Computed values

TcOF4 (space group C2/c) was studied in HSE06 (remark: doubtful: it includes the strain energy of another functional's geometry), where its formation energy per atom equals -1.86 eV per atom.
Within MACE-MPA-0 (machine-learned potential), IrPt6Ag3 (space group P3m1) is found to have a formation energy per atom of 0.05 eV per atom.
Within r2SCAN, BaSrZrTaO6 (space group P4/nmm) is found to have a formation energy per atom of -3.36 eV per atom.
Within LDA, KSbSeTe (space group R3m) is found to have a formation energy per atom of -0.68 eV per atom.
InBN2 (space group P-6m2) was studied in RPA@r2SCAN, where its formation energy per atom equals 1.23 eV per atom.
Within r2SCAN, MgAuP (space group P6_3/mmc) is found to have a formation energy per atom of -0.32 eV per atom.
In2CoNiSn2 (space group R3m) was studied in r2SCAN, where its formation energy per atom equals -0.08 eV per atom.
ZrTiSnS6 (space group P3m1) was studied in rev-vdW-DF2, where its formation energy per atom equals -1.20 eV per atom.
LaSc3As4 (space group Cmmm) was studied in r2SCAN, where its formation energy per atom equals -1.60 eV per atom.
Within r2SCAN, Mn3Co2IrSi6 (space group C2/m) is found to have a formation energy per atom of -0.32 eV per atom.
Within SOGGA, TaAlCo3Cu (space group R3m) (remark: doubtful: it includes the strain energy of another functional's geometry) is found to have a formation energy per atom of -0.18 eV per atom.
WAl5 (space group R32) was studied in TM, where its formation energy per atom equals -0.15 eV per atom.
Within PET-OMat-S (machine-learned potential), CaCu2GeSe4 (space group I-4) is found to have a formation energy per atom of -0.58 eV per atom.
GeHf2C2Sn (space group I-4m2) was studied in PBEsol, where its formation energy per atom equals 0.37 eV per atom.
K2ZrTaC6 (space group Fm-3m) was studied in r2SCAN, where its formation energy per atom equals 1.48 eV per atom.
ZrIr6Al (space group P4/mmm) was studied in MACE-MPA-0 (machine-learned potential), where its formation energy per atom equals -0.54 eV per atom.
Within r2SCAN, KGaTe2 (space group I-42d) is found to have a formation energy per atom of -0.81 eV per atom.
K2SCl4Br2 (space group I4/mmm) was studied in SCAN (remark: doubtful: it includes the strain energy of another functional's geometry), where its formation energy per atom equals -1.12 eV per atom.
Within LAK, OsTeSe (space group P2/m) (remark: doubtful: it includes the strain energy of another functional's geometry) is found to have a formation energy per atom of -0.07 eV per atom.
Within PBEsol, FeGa (space group Pm-3m) is found to have a formation energy per atom of -0.12 eV per atom.
Y2ScInN4 (space group Fmmm) was studied in PET-OMat-S (machine-learned potential), where its formation energy per atom equals -1.28 eV per atom.
Within SevenNet-0 (machine-learned potential), C4H9Sb7 (space group P2_1/m) (remark: doubtful: it includes the strain energy of another functional's geometry) is found to have a formation energy per atom of 0.23 eV per atom.
Within PBEsol, Cr4Mo3 (space group C2/m) is found to have a formation energy per atom of 0.10 eV per atom.
Ru3IrCo3 (space group R3m) was studied in r2SCAN (remark: doubtful), where its formation energy per atom equals 0.15 eV per atom.
Within PET-OMat-S (machine-learned potential), Ta2Ru7Co (space group P3m1) is found to have a formation energy per atom of 0.07 eV per atom.
Within rev-vdW-DF2, AgSbS2 (space group Pnma) is found to have a formation energy per atom of -0.27 eV per atom. In the lab, AgSbS2 (phase not stated) shows a formation enthalpy of -103 kJ/mol (298 K, EMF).
NpN2 (space group Fm-3m) was studied in PET-OMat-S (machine-learned potential), where its formation energy per atom equals -1.07 eV per atom.
Within PBEsol, SnGe3Se4 (space group I4/mmm) is found to have a formation energy per atom of -0.27 eV per atom.
Ta2SiGe (space group Pmc2_1) was studied in PET-OMat-S (machine-learned potential), where its formation energy per atom equals -0.22 eV per atom.
TiZrNiSi3 (space group Amm2) was studied in r2SCAN, where its formation energy per atom equals -0.48 eV per atom.
Within PET-OMat-S (machine-learned potential), CoRhAl4 (space group Cmmm) is found to have a formation energy per atom of -0.57 eV per atom.
MgGeSbAs (space group Ama2) (C2 order with 58% unlike pairs) was studied in MS2 (remark: doubtful: it includes the strain energy of another functional's geometry), where its formation energy per atom equals -0.11 eV per atom.